Calculated properties

an isolated pair of neutral Al and Sb atoms, lowest electronic state found by scalar-relativistic r²SCAN → splitting between the two lowest-energy electron configurations found (R = 2.4 Å) 0.50 eV
single gas-phase pair of neutral Na and Zn atoms, lowest-lying electronic state obtained by scalar-relativistic r²SCAN → splitting between the two lowest-energy electron configurations found (R = 1.1 Å) 0.37 eV, splitting between the two lowest-energy electron configurations found (R = 1.2 Å) 0.28 eV, splitting between the two lowest-energy electron configurations found (R = 1.3 Å) 0.20 eV, splitting between the two lowest-energy electron configurations found (R = 1.4 Å) 0.13 eV, splitting between the two lowest-energy electron configurations found (R = 1.5 Å) 0.06 eV, splitting between the two lowest-energy electron configurations found (R = 1.6 Å) 0.02 eV
single gas-phase pair of neutral H and Ni atoms, lowest-lying electronic state obtained by scalar-relativistic r²SCAN → splitting between the two lowest-energy electron configurations found (R = 0.125 Å) 0.73 eV, splitting between the two lowest-energy electron configurations found (R = 0.15 Å) 0.46 eV, splitting between the two lowest-energy electron configurations found (R = 0.2 Å) 0.07 eV, splitting between the two lowest-energy electron configurations found (R = 0.25 Å) 0.13 eV, splitting between the two lowest-energy electron configurations found (R = 0.3 Å) 0.26 eV, splitting between the two lowest-energy electron configurations found (R = 0.35 Å) 0.36 eV
single gas-phase pair of neutral Mo and Cs atoms, lowest-lying electronic state obtained by scalar-relativistic r²SCAN → splitting between the two lowest-energy electron configurations found (R = 2 Å) 0.19 eV, splitting between the two lowest-energy electron configurations found (R = 2.2 Å) 0.27 eV, splitting between the two lowest-energy electron configurations found (R = 2.4 Å) 0.28 eV, splitting between the two lowest-energy electron configurations found (R = 2.6 Å) 0.42 eV, splitting between the two lowest-energy electron configurations found (R = 2.8 Å) 0.66 eV, splitting between the two lowest-energy electron configurations found (R = 3 Å) 0.63 eV
an isolated pair of neutral Ge and Pt atoms, lowest electronic state found by scalar-relativistic r²SCAN → splitting between the two lowest-energy electron configurations found (R = 1.3 Å) 0.94 eV
single gas-phase pair of neutral Ge and As atoms, lowest-lying electronic state obtained by scalar-relativistic r²SCAN → splitting between the two lowest-energy electron configurations found (R = 0.25 Å) 0.49 eV, splitting between the two lowest-energy electron configurations found (R = 0.45 Å) 0.91 eV, splitting between the two lowest-energy electron configurations found (R = 0.5 Å) 0.28 eV, splitting between the two lowest-energy electron configurations found (R = 0.6 Å) 0.23 eV, splitting between the two lowest-energy electron configurations found (R = 2 Å) 0.29 eV
single gas-phase pair of neutral B and Xe atoms, lowest-lying electronic state obtained by scalar-relativistic r²SCAN → splitting between the two lowest-energy electron configurations found (R = 2.8 Å) 0.72 eV, splitting between the two lowest-energy electron configurations found (R = 3 Å) 0.46 eV
single gas-phase pair of neutral Y and Pt atoms, lowest-lying electronic state obtained by scalar-relativistic r²SCAN → splitting between the two lowest-energy electron configurations found (R = 1.4 Å) 0.09 eV, splitting between the two lowest-energy electron configurations found (R = 1.5 Å) 0.32 eV, splitting between the two lowest-energy electron configurations found (R = 1.6 Å) 0.56 eV
an isolated pair of neutral In and Os atoms, lowest electronic state found by scalar-relativistic r²SCAN → splitting between the two lowest-energy electron configurations found (R = 0.4 Å) 0.21 eV, splitting between the two lowest-energy electron configurations found (R = 0.45 Å) 0.46 eV, splitting between the two lowest-energy electron configurations found (R = 1 Å) 0.62 eV, splitting between the two lowest-energy electron configurations found (R = 1.1 Å) 0.68 eV, splitting between the two lowest-energy electron configurations found (R = 1.2 Å) 0.93 eV, splitting between the two lowest-energy electron configurations found (R = 1.4 Å) 0.94 eV
single gas-phase pair of neutral P and Co atoms, lowest-lying electronic state obtained by scalar-relativistic r²SCAN → splitting between the two lowest-energy electron configurations found (R = 2 Å) 0.08 eV
an isolated pair of neutral P and La atoms, lowest electronic state found by scalar-relativistic r²SCAN → splitting between the two lowest-energy electron configurations found (R = 2.2 Å) 0.76 eV
single gas-phase pair of neutral O and Se atoms, lowest-lying electronic state obtained by scalar-relativistic r²SCAN → splitting between the two lowest-energy electron configurations found (R = 0.15 Å) 0.14 eV, splitting between the two lowest-energy electron configurations found (R = 0.2 Å) 0.57 eV, splitting between the two lowest-energy electron configurations found (R = 0.25 Å) 0.76 eV, splitting between the two lowest-energy electron configurations found (R = 0.4 Å) 0.98 eV, splitting between the two lowest-energy electron configurations found (R = 0.45 Å) 0.24 eV, splitting between the two lowest-energy electron configurations found (R = 0.5 Å) 0.26 eV